Simulation summary

MnFe2 (P-3m1, #164), +0.75% equibiaxial strain in (10-10)
functional: revTPSS
average DOS within approximately ±0.2 eV of the Fermi level: 1.050 states/eV per atom
Fermi-surface average of v_F: 3.087 10⁵ m/s
spin polarisation in the vicinity of the Fermi level: 52.07 %
largest atomic spin magnetic moment: 2.098 μ_B

Pb3Si5 (Pmm2, #25)
functional: PBE
average DOS within approximately ±0.2 eV of the Fermi level: 0.324 states/eV per atom

LiTiAg2 (Fm-3m, #225)
functional: PET-OMAD-S (machine-learned potential)
remark: without LO-TO splitting
highest-frequency Γ mode without LO–TO splitting: 369 cm-1

Mg2ZnO3 (P-3m1), -0.75% biaxial strain in the (0001) plane
functional: PBEsol
cell length a: 2.974 Å
lattice parameter c: 7.337 Å
ρ_calc: 4.786 g/cc
average nearest-neighbor distance: 2.098 Å
minimum first-shell distance around Mg: 2.088 Å
longest Mg–neighbour distance in the first coordination sphere: 2.104 Å

zinc-blende GaAs (F-43m), +2% uniaxial strain along [111]
functional: r²SCAN
total energy per atom referenced to zero strain: 3.915 meV atom⁻¹
uniaxial stress (tension positive): 2.744 GPa

NbAl2 (Fm-3m, #225)
functional: revPBE
remark: doubtful
Fermi-surface average of v_F: 3.682 10⁵ m/s

LuYIn4Ga2 (Pmm2, #25)
functional: r²SCAN
average DOS within approximately ±0.2 eV of the Fermi level: 0.384 states/eV per atom

ordered NiGe0.125Si0.875 (Pm, #6), +2% equibiaxial strain in (100)
functional: MACE-MPA-0 (machine-learned potential)
volume: 12.5 Å^3/atom

Cd2SeTe (P3m1)
functional: PBEsol
elastic modulus C33: 75.58 GPa
elastic modulus C44: 11.71 GPa
Hill-averaged Poisson ratio: 0.361
longitudinal sound velocity v_l (polycrystalline): 3.354 km s⁻¹
polycrystalline transverse sound velocity: 1.564 km s⁻¹
Debye temperature from elastic constants: 166.6 K

rhombohedral potassium niobate (R3m, #160)
functional: PBEsol
elastic modulus C33: 239.7 GPa
elastic modulus C44: 37.04 GPa
Hill-averaged Poisson ratio: 0.337
longitudinal sound velocity v_l (polycrystalline): 6.532 km s⁻¹
polycrystalline transverse sound velocity: 3.238 km s⁻¹
Debye temperature from elastic constants: 462.1 K

ordered ZnS0.5Te0.5 (P-4m2, #115)
functional: PBE
volume: 24.5 Å^3/atom

Si (silicon) (Ia-3, #206)
functional: PBE
energy with respect to the hexagonal diamond structure: 147.3 meV atom⁻¹